A neutral W-on-Se antisite (next to 2 Mo and 1 W) in WMo3Se4Te4 (Pmm2) (24-atom simulation cell, with respect to the elemental phases) was studied in PET-OMat-S (machine-learned potential) (remark: doubtful: it includes the strain energy of another functional's geometry), where its formation energy equals 5.1 eV. Neutral interstitial B in Ta2VN3 (P-6m2) (24-atom simulation cell, with respect to the elemental phases) was studied in PET-OMat-S (machine-learned potential), where its formation energy equals 4.9 eV. A Br dopant on a Se site in Pd5InSe (P4/mmm) (1 out of 4) was studied in DFT-r2SCAN, where its lattice constant a equals 4.048 Å, its lattice constant c equals 7.170 Å, its mean distance from the doped site to its 8 nearest neighbours equals 2.659 Å and its change in volume per atom equals 1.478 %. A vanadium dopant on a Ti site in anti-rutile dititanium nitride (dopant: V, 12.5%) was studied in SCAN+rVV10, where its density of states within about 0.4 eV of the Fermi level equals 0.489 states/eV per atom. A P dopant on a Se site (site 3 of 3) in a sheet of Pt3TeS2Se3 (1 out of 9) was studied in WC (remark: doubtful), where its work function equals 4.9 eV. A Ta dopant on a Nb site in MgNb2Ir2 (P4/mbm) (1 out of 12) was studied in DFT-PBEsol, where its substitution energy equals -0.1 eV. Within EAM (force field), Au6Cu (I4/mmm) (remark: doubtful: the cells may differ in a second way, such as a distortion that only some of them made, so their differences needn't come from the stated change) is found to have a shear modulus (Hill average) of 30.51 GPa, a Young's modulus (Hill average) of 85.97 GPa and a highest zone-centre vibration of the computed cell of 178.1 cm⁻¹. Nb4Fe2NiPtSn4 (I-4) was studied in evGW@r2SCAN, where its calculated band gap equals 0.3 eV. Neutral interstitial C in RhCo3 (P63/mmc) (supercell size: 24 atoms, chemical potential limit: Co-rich) was studied in DFT-PBEsol, where its formation energy equals 0.6 eV. A neutral Cu-on-Ni antisite (next to 2 Cu and 10 Ni) in Ni8Cu3 (C2/m) (simulation box of 33 atoms) was studied in DFT-HSE06, where its net spin moment of the cell equals 18.6 μB and its largest spin moment on one atom equals 1.015 μB. A neutral Zr interstitial in Zr3TiWSi3 (P-6c2) (32-atom cell, from the pure elements) was studied in PET-OMat-S (machine-learned potential), where its formation energy equals 3.7 eV. Within DFT-PBEsol, the (110) surface of ScTiIrNi (F-43m) (8.8 Å film) is found to have a surface energy of 1.6 J/m². Within DFT-PBEsol, a neutral vacancy on the N sublattice in CuH3NCl (I213) (48-atom simulation cell, with respect to the elemental phases) is found to have a formation energy of 4.1 eV. Within BLYP, ZrPd6Au2(100) (C2/m) (t_film = 4.2 Å) (remark: doubtful: it includes the strain energy of another functional's geometry) is found to have a surface energy of 1.0 J/m². Within MS0, a Fe dopant on a Ti site in 1T-titanium disulfide (1 out of 9) is found to have a calculated widest gap near the Fermi level of 0.203 eV and a calculated gap between filled and empty levels of 0.203 eV. Experiment gives undoped TiS2 (CdI2 type, P-3m1) a band gap of 0.3 eV (single crystal). In8TeSeS2 (Cm) was studied in DFT-PBEsol, where its formation energy equals -0.3 eV per atom.